compound  symmetry  theory  enthalpy of formation [eV per atom]
SrLa3Ga6  Amm2  DFT-r2SCAN  -0.72